Simulation summary

formula	space group	functional	mean density of states in a window of roughly ±0.2 eV centred on E_F [states/eV per atom]
Hf2Ni	I4/mcm	TPSS	0.922
Hf3Ge2	P4/mbm	MS2	0.685